{"formula": "Si(111) fully capped with H on top Si sites, 5.2 nm⁻² of which have been exchanged for Cl", "case": "one impact of a neutral 50 eV Ar atom, normal incidence, aim point 0.1 Å from the highest-lying Si, line–atom distances 0.10 Å (H, 1.5 Å above top) and 0.10 Å (Si, at top), 0 K slab", "xc": "RPBE on r²SCAN geometries", "remark": "not checked against measurements; one trajectory, not a mean", "lasting change in total energy on going from the undisturbed target and free incident particle to the relaxed target plus any departed particles at rest [eV]": 9.03}